Computed values

According to HSE06 on r2SCAN geometries, an O atom (bonded to 2 In, 1 Ga and 1 Zn at 1.87 to 2.45 Å) in amorphous multicomponent oxide with In, Ga and Zn cations in a mole ratio of 3:1:1 (quenched, defect-free, sample ID 8) (remark: such values missed their lab check; a learned potential made the glass) has a quadrupole coupling C_Q of ¹⁷O of -4.33 MHz.
At the DFT (r2SCAN) level, an O atom (bonded to 1 Ga and 2 Zn; 3.21 Å from the defect) at an O vacancy holding one H (charge -1; as H on metal; the missing O was bonded to 1 Ga and 3 Zn; nearest metals Ga at 1.8 Å, Zn at 2.6 Å, Zn at 2.6 Å, Zn at 2.7 Å and Ga at 2.8 Å) in amorphous Ga-Zn oxide (Ga:Zn = 1:1) (remark: such values missed their lab check; a learned potential made the glass; metals trap two of the electrons; includes a lasting rearrangement of the glass) shows a quadrupole coupling C_Q of ¹⁷O of 5.50 MHz and a field-gradient asymmetry η of 0.47.